Formula, System, Functional, Remark, C_Q(⁷¹Ga) [MHz]
low-density a-InGaZnO4 model with ρ = 5.53 g·cm⁻³, "Ga atom (bonded to 4 O at 1.81 to 1.93 Å), melt-quench model no. 3, without defects", HSE06 on r²SCAN geometries, such values missed their lab check; a learned potential made the glass, -25.3